Calculated properties

Q: What does LDA give for CuGeO3 (R3c) (remark: doubtful: it includes the strain energy of another functional's geometry)?
A: The heat of formation is -1.37 eV/atom.

Q: What does PBEsol give for PtGe2SSe2 (P3m1)?
A: The heat of formation is -0.16 eV/atom.

Q: What does PBEsol give for Ga4Al2NSb5 (Pm)?
A: The heat of formation is 0.01 eV/atom.

Q: What does SCAN+rVV10 give for Fe3Co3Pt2 (P4mm) (remark: doubtful: it includes the strain energy of another functional's geometry)?
A: The heat of formation is -0.24 eV/atom.

Task: estimate the LAK result for In2Al2P3Sb (Cm) (remark: doubtful: it includes the strain energy of another functional's geometry).
Answer: heat of formation -0.45 eV/atom

Q: What does r²SCAN+rVV10 give for SrCaTi2O6 (I-42m) (remark: doubtful: it includes the strain energy of another functional's geometry)?
A: The heat of formation is -3.54 eV/atom.

Q: What does PBEsol give for Ba2CoOsO6 (Fm-3m)?
A: The heat of formation is -1.90 eV/atom.

Task: estimate the AM05 result for V3Re5 (P4/mmm) (remark: doubtful: it includes the strain energy of another functional's geometry).
Answer: heat of formation -0.21 eV/atom

Q: What does PBEsol give for PbSn4ZnSe6 (P2/m)?
A: The heat of formation is -0.42 eV/atom.

Q: What does PBEsol give for Sc2Ag (I4/mmm)?
A: The heat of formation is -0.15 eV/atom.

Q: What does SevenNet-l3i5 (machine-learned potential) give for Cd2HgSSe2 (Cmc21)?
A: The heat of formation is -0.47 eV/atom.

Q: What does PBEsol+D3(BJ) give for C12H24N2Te2 (P-1) (remark: doubtful: it includes the strain energy of another functional's geometry)?
A: The heat of formation is -0.10 eV/atom.

Q: What does rev-vdW-DF2 give for CdPb2Br6 (R-3m) (remark: doubtful: it includes the strain energy of another functional's geometry)?
A: The heat of formation is -1.11 eV/atom.

Q: What does PBEsol give for LaIrRhPt3 (Imma)?
A: The heat of formation is -0.57 eV/atom.

Task: estimate the optB88-vdW result for ScNb2O6 (P21) (remark: doubtful: it includes the strain energy of another functional's geometry).
Answer: heat of formation -3.20 eV/atom

Task: estimate the PBEsol result for Rh2CoAgAl4 (R-3m).
Answer: heat of formation -0.65 eV/atom

Q: What does r²SCAN give for Mo3Hf2Ta3C8 (P2/m)?
A: The heat of formation is -0.56 eV/atom.

Q: What does rev-vdW-DF2 give for Pt3Se4 (R-3m)?
A: The heat of formation is -0.33 eV/atom.

Task: estimate the BEEF-vdW result for Zr4Ta4TeSe3 (I4mm).
Answer: heat of formation -0.70 eV/atom

Task: estimate the LDA result for CdGeI4 (C2/m) (remark: doubtful: it includes the strain energy of another functional's geometry).
Answer: heat of formation -0.77 eV/atom

Task: estimate the SCAN+rVV10 result for Ir4HgAl3 (P4/mmm).
Answer: heat of formation -0.60 eV/atom

Q: What does HSE06 give for ScMo2B6 (P6/mmm)?
A: The heat of formation is -0.58 eV/atom.

Task: estimate the r²SCAN result for BaNiSe3 (P63/mmc) (remark: doubtful: it includes the strain energy of another functional's geometry).
Answer: heat of formation -0.99 eV/atom

Task: estimate the LDA result for Ni2CrS4 (I-42m) (remark: doubtful: it includes the strain energy of another functional's geometry).
Answer: heat of formation -0.63 eV/atom